crystal, theory, remark, bond dissociation enthalpy at 298 K [kJ/mol]
gas-phase reaction InBr3 → InBr2 + Br, ωB97M(2)//PBE0-D3(BJ), not checked against measurements, 310.7